At the ωB97X-D3(BJ) level, the transition state of the gas-phase abstraction Mo(PhEt)2 + CH3 → Mo(cyclo[C(CHCH3)CHCHCHCHCH])(PhEt) + CH4 (doublet path; PhEt: ethylbenzene) shows a bond-breaking C···H distance of 1.30 Å, a MBO of the breaking C–H bond of 0.53, a r(C–H) for the bond being formed of 1.40 Å and a Mayer bond order between the bond-forming C and H atoms of 0.52.
According to optB86b-vdW on r²SCAN geometries, Y migration by the vacancy mechanism in IrSi (Pnma) (on Ir's site, paired with a vacancy of Ir, axes b < a < c) (remark: not checked against measurements; the whole cell distorts, so it may depend on the cell's size; an upper bound; activation energies built on it missed their lab check) has an activation energy for migration in the [010] direction of 2.38 eV, an upper estimate of the hopping barrier for two-dimensional migration within the (001) plane of 3.13 eV and an upper limit on the migration energy for diffusion in all three dimensions of 3.16 eV.
At the PBEsol at r²SCAN's lattice level, the Ca_Al-N_O associate in α-aluminum oxide (defect charge 0, C1 point symmetry) shows a nitrogen–oxygen bond distance in the defect center of 1.578 Å.
According to rev-vdW-DF2, an adlayer of cod on Al/Cu-terminated η2-CuAl(001) (axes b < c < a) (1.23 nm² cell, cod: 1,5-cyclooctadiene) (remark: not checked against measurements; a forced packing, past saturation) has a mean energy of adsorption per adsorbed species at 4.1 nm⁻² (more negative = stronger binding, zero = unbound) of -0.27 eV.
According to TASK on r²SCAN+rVV10 geometries, a shorted capacitor of wurtzite AlN (0001) between Pt(111) electrodes (8 cation planes thick, fcc Pt strained to fit the film, abrupt single-domain model, with 2/3 N added for each outermost cation at its top interface, polarized away from the top interface) (remark: the same calculation in HSE06 missed its lab check; an electrode reconstructed) has a Schottky barrier for electrons ΦBn (P away from the contact) of 4.67 eV, a conduction-band offset from the electrode Fermi level (P toward the interface) of 4.41 eV, an EF − EV at the interface that the polarisation points away from of 1.33 eV and a p-type Schottky barrier with polarisation pointing towards the interface of 1.59 eV.
At the LAK on r²SCAN geometries level, an In atom (bonded to 5 O; 3.20 Å from the defect) at an O vacancy (charge 0; the missing O was bonded to 3 In and 1 Zn; nearest metals In at 1.9 Å, Zn at 1.9 Å, In at 2.1 Å, In at 3.2 Å and Zn at 3.5 Å) in amorphous In-Ga-Zn oxide (In:Ga:Zn = 3:2:1) (remark: such values missed their lab check, which had only other elements; a learned potential made the glass; it may ionize in a larger cell) shows a ¹¹⁵In NMR quadrupolar coupling parameter C_Q of 316 MHz.
At the PBE0-D3(BJ)//ωB97X-D3(BJ) level, an intermediate of the gas-phase protolysis Ir(hfac)(CO)2 + HI → IrI(CO)2 + Hhfac (singlet, whose only reacting bonds are the old Ir-O and the new Ir-I; Hhfac: hexafluoroacetylacetone (enol), hfac: hexafluoroacetylacetonate) (remark: not checked against measurements) shows a H − H(separated reactants) at 298 K of -70.2 kJ mol⁻¹.
At the r²SCAN level, W substituting for Mo at the (114)[1-10] symmetric tilt grain boundary in C11b MoSi2 (one solute atom per 0.81 nm²) (remark: not checked against measurements; the host has moments that may be an artifact; the fracture surfaces are metastable) shows a Rice-Wang embrittlement energy per solute atom, signed negative for embrittlers and positive for cohesion enhancers, solute at its lowest-energy site on either fracture surface of 0.03 eV, a work of separation with solute minus that without, per area (solute at the most stable site of either fracture surface) of 0.01 J/m² and a surface binding energy of the solute with respect to a substitutional site in bulk MoSi2, most stable site on either fracture surface, negative for binding of 0.05 eV.